DFT results

We ran TM on a neutral calcium antisite on the tin site in Ca$_2$Pd$_4$InSn in P$\bar{3}$m1 (32-atom cell, μ$_i$ = μ$_i$(pure element)) (remark: doubtful: it includes the strain energy of another functional's geometry) and found that its defect formation enthalpy ΔH$_f$ is 1.17 eV.
We ran MACE-MPA-0 (machine-learned potential) on a neutral Bi-on-Ba antisite in Ba2Mg4Sn3Bi in P-4m2 (30-atom cell, from the pure elements) and found that its defect formation enthalpy ΔH$_f$ is 2.53 eV.